Simulation summary

| Formula | Space group | Case | Theory | Remark | Substitutional energy [eV] |
|---|---|---|---|---|---|
| fcc metallic silver | - | substitutional Hg, site fraction 1/27 | WC | doubtful: it includes the strain energy of another functional's geometry | -0.36 |
| chalcopyrite LiInTe2 | I-42d | Sn substituting for In, 1 in 8 | r²SCAN | - | 1.33 |
| dimagnesium silicate (Mg₂SiO₄) | P3̄m1 | F substitutional on O (site 1 of 2), site fraction 1/24 | r²SCAN | - | 3.01 |
| γ-GaSe | R3m | P substituting for Se (site 2 of 2), 1 in 14 | PET-OMAD-S+D3(BJ) (machine-learned potential) | - | 1.09 |
| Hf₃Si₃N₈ | R3 | C substitutional on N (next to 2 Si), site fraction 1/16 | GGA-PBE | - | 3.07 |
| Ti4CN3 | R-3m | O substituting for C, 1 in 4 | GGA-PBEsol | - | -3.68 |
| AgAuTe₄ | P2/c | Sb substitutional on Ag, site fraction 1/4 | SevenNet-l3i5 (machine-learned potential) | doubtful: it relaxed to a cell whose proportions differ from the given one's by over 8% | 0.28 |
| ordered ZrGe₀.₅Si₀.₅O₄ | P4̄m2 | Al substitutional on Zr, site fraction 1/4 | PET-OMat-S (machine-learned potential) | - | 3.59 |
| ZnGeN2 | R3m | O substituting for N (next to 3 Ge and 1 Zn), 1 in 14 | LDA | doubtful: it includes the strain energy of another functional's geometry | -0.67 |
| MgNaBO₃ | C2/c | Pb substitutional on Na, site fraction 1/6 | LDA | doubtful: it includes the strain energy of another functional's geometry | 4.09 |
| ordered W₀.₇₅Mo₀.₂₅S₂ | Pmm2 | Br substitutional on S (site 1 of 4), site fraction 1/16 | PBE+rVV10L | doubtful: it includes the strain energy of another functional's geometry | 1.88 |
| ordered SnGe₀.₅Si₁.₅N₄ | Imm2 | B substitutional on Si (4-fold site), site fraction 1/6 | GGA-PBE | - | 2.51 |